Crystal & Case & Theory & Nearest nonbonded approach of adsorbate Zr to surface S [Å] & Maximum change in Zr–Cl bond length upon adsorption [Å] \\
\hline
ZrCl$_{4}$ adsorbed on monolayer WS$_{2}$ (freestanding) & coverage 0.72 × 10¹⁴ cm⁻², molecular state & r²SCAN+rVV10 & 3.89 & -0.005 \\